[Cu(C2H4N4)(OH)(H2O)3]⁺ in aqueous solution, square pyramidal, doublet, ligand bound by 1 ring N, protonated at ring N; ligand, in any protonation state: 3-amino-1,2,4-triazole by B3LYP-D4/C-PCM with no outer waters → Cu–N(ring) bond length 1.994 Å, Cu–O(hydroxide) bond distance 1.912 Å, shortest Cu–O(water) distance 2.061 Å, longest Cu–O(aqua) distance 2.356 Å
heavily doped GaAs (F-43m) with 3.12% substitution of As by N ([N] = 6.9×10²⁰ cm⁻³), non-SOC calculation, ordered array of neutral impurities, host at its undoped r2SCAN lattice constants by HSE06 on r2SCAN geometries (remark: not checked against measurements) → height of the L valley above the bottom of the conduction band in the pure host 0.411 eV, doping-induced shift of the L valley relative to the conduction band edge 0.547 eV
amorphous HfO2 with 6.7 OH per nm², tricarbonyl(trimethylenemethane)ruthenium adsorbed on a full inhibitor layer of acetic acid (bound by AcOH + OH* → C2H3O2* + H2O; 6.7 per nm²), less one molecule per cell,, 1.19 nm² cell by transition-state theory on optB88-vdW//r2SCAN+rVV10 (remark: not checked against measurements; one patch of a glass that a learned potential made; with estimated vibrations) → decadic logarithm of the molecular desorption rate constant in s⁻¹ at 150 °C 10.6, decadic logarithm of the molecular desorption rate constant in s⁻¹ at 250 °C 12.0, decadic logarithm of the molecular desorption rate constant in s⁻¹ at 350 °C 12.8
silicon, Y_i center, charge +2, spin 1/2, about C3v symmetry, nucleus: Si with 4 Si at 2.31 to 2.35 Å, 4.86 Å from the atom with the most spin by r2SCAN on HSE06 geometries → spin-up minus spin-down electron count in the atom's Voronoi cell 0.000 electrons
amorphous Ga-Zn oxide (Ga:Zn = 1:5), Zn atom (with a share of the trapped electrons; neighbours O at 1.92 and 2.00 Å; nearest metal Ga at 2.34 Å; 4.21 Å from the defect) at an O vacancy holding one H (charge -1; as H on metal; the missing O was bonded to 2 Ga and 1 Zn; nearest metals Ga at 1.7 Å, Zn at 1.8 Å, Ga at 2.5 Å, Zn at 3.1 Å and Zn at 3.3 Å) by HSE06 ΔSCF on r2SCAN geometries (remark: not checked against measurements; a learned potential made the glass; metals trap two of the electrons, and in HSE06 such forms are almost never as stable as charge +1; without the cell's charged background, about 0.2 eV higher per unit of positive charge) → Zn 2p binding energy relative to the average for zinc in the defect-free film 0.54 eV
hydrogenated amorphous silicon, with 10% H (modelled as H12Si108), reaction Si-H + H2 → Si-H + H2 of one molecule with one Si-H bond, at one 1.5 Å bond picked for a low transition state, with the attacked Si bonded to 1 H and 3 Si, and the leaving H to 1 Si by r2SCAN+rVV10 (remark: a learned potential made the glass; other bonds change too; some cells of the glass have a lower form; the highest of 2 saddles; a higher saddle may lie on the way) → change in zero-point energy from the isolated gas molecule and empty glass to the transition state 0.05 eV
a-Al2O3 functionalized with OH at 7.2 groups/nm², F atom (in a molecule with no bond to the surface; bonded to S; F-S 1.55 Å; one of 2 alike) of intact adsorbed SF4, at a coverage of 0.90/nm² by r2SCAN+rVV10 (remark: one small patch, and a learned potential made the glass; the surface is metastable, as it has a lower form; partly dissociated, with a bond stretched by over 18%; at best metastable, as a reacted form is lower) → height relative to the topmost heavy atom of the surface before adsorption 1.2 Å
the reaction CH2CHCH2* + O* → CH2CHCH* + OH* on Ru(0001) by harmonic transition-state theory on RPBE//rev-vdW-DF2 → log10 of the forward rate constant in site⁻¹ s⁻¹ at 200 °C and unit coverages -1.4, log10 of the forward rate constant in site⁻¹ s⁻¹ at 300 °C and unit coverages 1.1, log10 of the forward rate constant in site⁻¹ s⁻¹ at 400 °C and unit coverages 2.9, log10 of the backward rate constant in site⁻¹ s⁻¹ at 300 °C and unit coverages 4.3
amorphous InGaZnO_x (In/Ga/Zn molar ratio 1/2/1), O atom (bonded to 1 In and 2 Ga; 3.00 Å from the defect) at interstitial H (charge +1; as a hydroxyl; nearest metals Ga at 2.3 Å, Zn at 2.4 Å, Ga at 2.5 Å, Zn at 2.7 Å and Ga at 2.9 Å) by HSE06 on r2SCAN geometries (remark: such values missed their lab check; a learned potential made the glass) → oxygen-17 quadrupolar coupling C_Q 5.87 MHz
the gas-phase reaction TaO(NH2)3 → TaO(NH2)2 + NH2 by CCSD(T)//PBE0-D3(BJ) (remark: not checked against measurements; a structure keeps a stray imaginary mode) → bond strength as the dissociation enthalpy at T = 298 K 424.1 kJ mol⁻¹
Ni(Me-amd)2 adsorbed on Al/Ni-terminated NiAl(110), Me-amd: N,N'-dimethylacetamidinate by rev-vdW-DF2 → shortest bond from adsorbate Ni to surface Ni 2.50 Å, shortest Ni-Al distance (adsorbate Ni, surface Al) 2.62 Å, shortest N-Al distance (adsorbate N, surface Al) 2.00 Å, adsorbate Ni–N bond length 1.95 Å, max. C-N bond length (adsorbate) 1.48 Å, d_C–C of the adsorbed species 1.51 Å
amorphous In-Zn oxide (In:Zn = 1:5), O atom (bonded to 1 In and 3 Zn; 2.48 Å from the defect) at interstitial H (charge -1; as H on metal; nearest metals Zn at 1.7 Å, Zn at 1.9 Å, Zn at 2.3 Å, Zn at 2.6 Å and Zn at 3.1 Å) by HSE06 on r2SCAN geometries (remark: such values missed their lab check; a learned potential made the glass; usually not the lowest form at this charge) → oxygen-17 quadrupolar coupling C_Q 2.65 MHz
vapor-phase ligand metathesis of RhCl(CO)2 with Al(C2H5)3 giving Rh(C2H5)(CO)2 and Al(C2H5)2Cl by PW6B95-D3(BJ)//ωB97X-D3(BJ) (remark: not checked against measurements) → reaction enthalpy ΔH_r (298 K) -104.0 kJ mol⁻¹
amorphous InGaZnO_x (In/Ga/Zn molar ratio 2/1/2), O atom (bonded to 3 In and 1 Ga; 3.25 Å from the defect) at an O vacancy holding two H (charge +2; as one H on metal and a hydroxyl; the missing O was bonded to 1 In, 1 Ga and 2 Zn; nearest metals Zn at 1.8 Å, Zn at 2.0 Å, Ga at 2.2 Å, In at 2.9 Å and Zn at 3.3 Å) by LAK on r2SCAN geometries (remark: such values missed their lab check; a learned potential made the glass) → oxygen-17 quadrupolar coupling C_Q 2.79 MHz
pristine W(110), C atom (bonded to O and Ru, and to 3 W of the surface; one of 3 alike) of intact adsorbed tricarbonyl(2,3-dimethylbutadiene)ruthenium, at a coverage of 0.88/nm² by r2SCAN ΔSCF on r2SCAN+rVV10 geometries (remark: its lab check passed, but had no case like this; at best metastable, as a reacted form is lower) → C 1s core-level binding energy (CLBE, Fermi-level reference, aligned to one measured peak) 284.73 eV
cyclo[CCHCHCHCH] adsorbate on the Si-terminated (111) surface of NiSi2 by rev-vdW-DF2 → Bader net charge Q_ads -1.63 e, work function change upon adsorption at one adsorbate per 1.15 nm² -0.38 eV, highest adsorbate normal-mode frequency (harmonic approximation) 3120 1/cm